Computed values

La2GeS (space group I41/amd, no. 141), (105) surface plane
functional: DFT (r2SCAN)
surface energy σ: 0.86 J m⁻²

Sc12C5S7 (space group P-31m, no. 162), (2-1-12) surface plane
functional: DFT (r2SCAN)
surface energy σ: 1.45 J m⁻²

SrCa2LaIr (space group Cmcm)
functional: DFT (r2SCAN)
D_calc: 4.19 g/cc
energy above the convex hull of competing phases: -2 meV/atom
cohesive energy of the solid: 3.76 eV atom⁻¹
Fermi-level density of states: 0.77 per eV per atom

Os2HfSc (space group Fm-3m, no. 225)
functional: DFT (r2SCAN)
formation energy per atom: -0.61 eV atom⁻¹

Tl6TeO12 (space group R-3, no. 148), temperature: 300
functional: Boltzmann equation in r2SCAN
r2SCAN BTE mode-averaged phonon linewidth normalized by frequency at room temperature: 3.53 %
coherence fraction κC/(κP + κC) at room temperature from r2SCAN BTE calculations: 14.40 %

Tc2TiSi (space group Fm-3m, no. 225), (210) surface plane
functional: DFT (r2SCAN)
WF: 4.10 eV

Al2ZnGeN4 (space group I-42m, no. 121)
functional: DFT (r2SCAN)
atomic volume: 10.8 Å3/atom

CdCu2P8 (space group P-1, no. 2)
functional: r2SCAN+rVV10
formation energy per atom: -0.14 eV atom⁻¹

Ni3CuO4 (space group Cmmm, no. 65)
functional: r2SCAN+U
D_calc: 6.79 g/cc
energy above the convex hull of competing phases: 48 meV/atom

Mg2Re2Te5 (space group R-3), (0001) surface
functional: DFT (r2SCAN)
surface energy σ: 0.16 J m⁻²

SnO4Se (space group Pc, no. 7)
functional: r2SCAN+rVV10
net magnetization: 0.00 Bohr magnetons per atom

Au3Cu2K (space group P6/mmm, no. 191)
functional: DFT (r2SCAN)
shear modulus: 33 GPa
elastic modulus (E): 87 GPa

SnBa2 (space group Fm-3m, no. 225)
functional: DFT (r2SCAN)
D_calc: 4.37 g/cc
energy above the convex hull of competing phases: 44 meV/atom
cohesive energy of the solid: 3.17 eV atom⁻¹

CuBa2O3 (space group Cmcm, no. 63)
functional: r2SCAN+U
theoretical smallest direct gap: 0.91 eV
theoretical band gap including spin-orbit coupling: 0.82 eV

wurtzite-derived TiZnN2
functional: DFT (r2SCAN)
maximum electromechanical coupling coefficient k_t²: 2.3 %
highest longitudinal piezoelectric charge constant: 7.0 pC/N
largest e33 over all crystal orientations: 0.89 C/m²
maximum effective transverse piezoelectric coefficient e31,f: 0.78 C/m²
maximum piezoelectric voltage constant g33: 45.4 mV m/N
max. harvester FoM e31,f²/ε: 4.1 GPa

PbPdTi (space group Fmm2, no. 42), (011) surface plane
functional: DFT (r2SCAN)
remark: may be polar
surface energy σ: 1.35 J m⁻²

ZnB4N4 (space group P-6m2, no. 187)
functional: r2SCAN+rVV10
net magnetization: 0.00 Bohr magnetons per atom

InCd4Cu4Pd (space group R3m, no. 160)
functional: DFT (r2SCAN)
atomic volume: 16.1 Å3/atom

ordered CdTe0.25S0.75 (space group P-4m2, no. 115)
functional: DFT (r2SCAN)
net magnetization: 0.00 Bohr magnetons per atom

NH4Zn4RhZr3F24 (space group P1), (100) surface
functional: r2SCAN+rVV10
remark: may be polar
surface energy σ: 0.45 J m⁻²

In2CuPS2 (space group I-4m2, no. 119)
functional: DFT (r2SCAN)
atomic volume: 22.7 Å3/atom

AlScCO (space group P3m1, no. 156), carriers: holes
functional: hybrid DFT (HSE06)
HSE06 hole effective mass along the lightest direction: 0.57 m0
HSE06-calculated hole mass mh along the highest-mass direction: 3.87 m0
assured DOS mass md* for holes from HSE06: 1.57 m0
p-type Fermi surface complexity factor calculated with the HSE06 hybrid functional: 2.7
assured valence-band Fermi surface complexity factor Nv*K* from HSE06: 2.7
smallest HSE06-calculated vertical energy distance from the hole band to the next band near the VB edge: 0.01 eV

Hf4C2NCl2 (space group P-3m1)
functional: r2SCAN+D4
B0: 79 GPa

Th3CrLu2O12 (space group P-42m, no. 111)
functional: DFT (r2SCAN)
D_calc: 8.67 g/cc
energy above the convex hull of competing phases: 5 meV/atom
cohesive energy of the solid: 7.13 eV atom⁻¹